Calculated properties

[HSE06] monoclinic HfO2 (P21/c), interstitial H next to interstitial H, net spin 1 μB at charge +1 and 0 μB at charge 0, in a metastable form at charge 0 (remark: one charge is never the lowest (negative U); a lower electronic state was found; the host also self-traps holes; such values missed their lab check): emission width at 0 K (hole capture at charge 0) = 0.48 eV